Calculated properties

reaction cyclo[CH2CH2CH2CHCHCH]* → chd* + H* on Si-terminated TiSi(210) (axes b < c < a), chd: 1,3-cyclohexadiene
functional: harmonic transition-state theory on r²SCAN+rVV10//rev-vdW-DF2
remark: the same calculation in rev-vdW-DF2 missed its lab check on barriers
log10 of the forward rate coefficient in s⁻¹ at 200 °C: 4.7
log10 of the forward rate coefficient in s⁻¹ at 300 °C: 6.0
log10 of the forward rate coefficient in s⁻¹ at 400 °C: 7.0
log10 k_b (s⁻¹ per site, unit coverages) at 300 °C: 7.7

S substituting for Si at the metastable form of the coincidence interface of tetragonal MoSi2(110) with O-terminated α-quartz SiO2(0001), one solute atom per 1.59 nm², matched at 9:7 surface cells, rotated by 19°, SiO2 strained by 4.4% and 4%
functional: DFT (r2SCAN)
remark: not checked against measurements; an idealized interface, with no sites tried inside the SiO2; the partner has distorted; the clean interface may be only metastable; the host has moments that may be an artifact
impurity segregation energy at the most favourable site with respect to a substitutional lattice site in bulk MoSi2 (negative = exothermic): -2.64 eV

diamond (carbon), substitutional Tc atom (TcC), in its lowest form at each charge
functional: hybrid DFT (HSE06)
triply degenerate eigenvalue of the elastic dipole tensor (q = -1, E_F = E_v, > 0 for dilatation of the crystal): 38.5 eV

beta-Si3N4 in P63/m, P on Si's site next to interstitial H, charge 0, Cs symmetry, local vibrational mode: the 2nd highest of 3
functional: PBEsol at r²SCAN's lattice
remark: may lie within the host's longitudinal optical band
harm. freq.: 1119 cm⁻¹

reaction of adsorbed SiH4 with adsorbed F to give adsorbed SiH3 and adsorbed HF on Mo(110) pre-covered with 10.7 F atoms per nm², 1.12 nm² cell
functional: rev-vdW-DF2
remark: this method missed its lab check on clean surfaces' barriers; the layer rearranges into a higher form than its reference, and a lower one may exist; an adsorbed state may be short-lived; it may split as it lands; the layer has a lower arrangement that the search missed; the barrier may be too high, as the path starts above the reactants' lowest state; only an estimate, as no saddle converged
energy barrier measured from the isolated adsorbed reactants: 1.72 eV

the reaction SiF4* → SiF3* + F* on Si-terminated tetragonal MoSi2(112) precovered with 14.5 F per nm², 1.24 nm² cell
functional: harmonic transition-state theory on r²SCAN+rVV10//rev-vdW-DF2
remark: the same calculation in rev-vdW-DF2 missed its lab check on clean surfaces' barriers; the layer has a lower arrangement that the search missed; the surface itself rearranges; counts from the reactant's rearranged layer; the top may be too high, as its layer is in a higher form than the reactant's; may include a further rebuilding of the surface; only an estimate, as no saddle converged
base-10 logarithm of the reaction probability per incident gas molecule at 300 °C, if not blocked by the layer: -28.3

gaseous CCl2I⁻, singlet, anion of: dichloroiodomethyl radical
functional: ωB97X-D3(BJ)
Hirshfeld partial charge on carbon: -0.24 e
Hirshfeld charge q(Cl) per atom: -0.22 e
Hirshfeld partial charge on iodine: -0.31 e

amorphous 2:2:1 indium-gallium-zinc oxide, O atom (bonded to 3 In and 1 Ga at 1.88 to 2.48 Å), defect-free, quenched sample 3
functional: HSE06 on r²SCAN geometries
remark: such values missed their lab check; a learned potential made the glass
¹⁷O quadrupolar coupling constant C_Q: 3.30 MHz

surface decomposition of SiCl3N(CH3)2* to SiCl2N(CH3)2* + Cl* on the Si termination of Mo3Si(110)
functional: RPBE//rev-vdW-DF2
remark: an adsorbed state has a lower form, perhaps behind a barrier; the reactant is unbound in this method, so this means little
activation barrier relative to the adsorbed reactant: 0.66 eV

gas-phase reaction [AgCl]2 → 2 AgCl
functional: a collision-limit estimate on CCSD(T)//PBE0-D3(BJ)
remark: not checked against measurements
log₁₀ of the upper-bound high-pressure-limit rate coefficient in s⁻¹ at 200 °C: -3.1
log₁₀ of the upper-bound high-pressure-limit rate coefficient in s⁻¹ at 300 °C: 0.3
log₁₀ of the upper-bound high-pressure-limit rate coefficient in s⁻¹ at 400 °C: 2.7

Ru(0001) (clean surface), ordered monolayer of the alcohol C4H10O (R-OH → RO* + ½ H2, R = butyl), 3.97 molecules per nm², 1 per cell
functional: rev-vdW-DF2
remark: this kind of calculation missed its lab check
ML thickness (top atom of uncoated substrate to top atom of film, leaving out H): 5.6 Å

Br⁻ formation from gaseous GeBrI3 by electron-induced ion-pair dissociation, leaving GeI3⁺
functional: CCSD(T)//ωB97X-D3(BJ)
remark: not checked against measurements
0 K thermochemical threshold energy: 7.21 eV

F on O's site in amorphous InGaZnO4 (cooled at 270 K/ps), charge -1, as a fluoride ion, with two electrons trapped near it, with F bonded to Ga at 1.88 Å, Zn at 2.11 Å, Zn at 2.18 Å
functional: DFT (r2SCAN)
remark: a learned potential made the glass; in a larger cell the conduction band may take its electrons
highest local vibrational mode frequency of the defect (harmonic, frozen host): 482 cm⁻¹
Bader charge q_Bader of that F: -0.80 e

copper (Cu) in #225, foreign Sn atom on the (111) crystal face, unreconstructed, with the A step (close-packed, with a square microfacet), on the vicinal (557) surface with terraces 12.4 Å wide, one Sn per 7.6 Å of step, with Sn attached to the step as an adatom
functional: DFT (PBEsol)
remark: converged only to about 0.04 eV
work function change relative to the clean surface: 0.00 eV

amorphous In-Ga-O with In:Ga = 1:5, O atom (bonded to 1 In and 2 Ga; 3.47 Å from the defect) at interstitial H (charge -1; as H on metal; nearest metals Ga at 1.7 Å, Ga at 1.8 Å, Ga at 2.3 Å, Ga at 2.8 Å and In at 3.3 Å)
functional: HSE06 on r²SCAN geometries
remark: such values missed their lab check; a learned potential made the glass; usually not the lowest form at this charge; the sign means little, as η is near 1
¹⁷O quadrupolar coupling constant C_Q: 4.68 MHz

gaseous MoCp(CO)2(NO)⁻, anion of: dicarbonyl(cyclopentadienyl)(nitrosyl)molybdenum
functional: ωB97M-V//ωB97X-D3(BJ)
multiplicity of the most stable spin state: 2

Pca21-phase Hf0.5Zr0.5O2 doped with 3.12% La and 3.12% Y (cation-site basis) and containing 1.56% compensating O vacancies (O-site basis), stress-free, one quasi-random Hf15Zr15LaYO63 cell, single domain, axis 1 the long one and 3 along the polarization as counted from fluorite
functional: hybrid DFT (HSE06)
remark: not checked against measurements
elastic constant C44: 89 GPa
elastic constant C55: 78 GPa
elastic constant C66: 114 GPa

cobalt (Co) in #194, Si randomly substituted for Co, 3.1 per 100 lattice sites, begun with parallel moments
functional: r²SCAN on PBEsol geometries
remark: this functional tends to overestimate metals' moments
average local moment magnitude: 1.68 Bohr magnetons
largest local magnetic moment magnitude: 1.79 Bohr magnetons

rhodium aluminide (RhAl) in #221, freestanding 0.63 nm thick membrane with (110) surface orientation, made, 3 atomic layers, with 8 N atoms/nm² adsorbed in an ordered layer on the top face, 300 K, current along [1-10]
functional: PBEsol on rescaled r²SCAN geometries
remark: not checked against measurements; functionals differ widely on its moments
ballistic Landauer conductance per unit width at μ − E_F = -0.2 eV: 5.90 G₀/nm
ballistic Landauer conductance per unit width at μ − E_F = -0.1 eV: 5.56 G₀/nm
ballistic Landauer conductance per unit width at μ − E_F = +0.1 eV: 4.03 G₀/nm
ballistic Landauer conductance per unit width at μ − E_F = +0.2 eV: 3.12 G₀/nm

GaAs(110), with one OH on each top Ga and one H on each top As, etch step *Ga + *OH + HF(g) → *Ga-F + H2O(g) (HF turning OH into H2O), 1.35 nm² cell
functional: RPBE//r²SCAN+rVV10
remark: not checked against measurements; the surface is metastable, as it has a lower form
intrinsic activation energy (relative to the adsorbed reactant): 0.55 eV
TS energy relative to separated reactants: 0.05 eV
reverse activation energy from the adsorbed products: 0.36 eV
maximum energy climb along the path through desorption, from any state to a later one: 0.55 eV

bilayer of α-In2Se3 (fourfold side down) on α-In2Se3 (fourfold side up) midway between AcBbA BcCaB and AcBbA CaAbC stacking, under a vertical pressure of 2 GPa, sites lettered from the bottom, anions in capitals
functional: optB86b-vdW
remark: not checked against measurements; a layer's own planes slip at some shifts, so it may keep its form only by symmetry; sensitive to the choice of valence shells
energy (enthalpy) relative to AcBbA BcCaB stacking: 44.46 meV per unit cell
van der Waals gap (distance between facing atomic planes): 2.861 Å

single gas-phase pair of neutral As and Ba atoms, lowest electronic state found, positive if the Ba end is positive
functional: scalar-relativistic r²SCAN
μ(R = 1.3 Å): 3.51 D
μ(R = 1.4 Å): 1.74 D
μ(R = 1.5 Å): 2.42 D
μ(R = 1.6 Å): 3.20 D
μ(R = 1.8 Å): 2.94 D
μ(R = 2 Å): 4.83 D

amorphous In-Ga-Zn oxide (In:Ga:Zn = 4:2:3), O atom (bonded to 1 In, 1 Ga and 1 Zn; 3.53 Å from the defect) at an O vacancy (charge +2; the missing O was bonded to 2 In and 1 Ga; nearest metals In at 2.3 Å, In at 2.3 Å, Ga at 2.4 Å, Zn at 2.6 Å and Zn at 3.4 Å)
functional: LAK on r²SCAN geometries
remark: such values missed their lab check; a learned potential made the glass
¹⁷O quadrupolar coupling constant C_Q: 5.91 MHz

AbA BcB-stacked MoSe2 bilayer at 0° twist, at -2% biaxial strain, sites lettered from the bottom, anions in capitals
functional: DFT (LDA)
remark: not checked against measurements
E_VBM − E_vac (top side): -5.485 eV
E_C − E_vac,top: -4.263 eV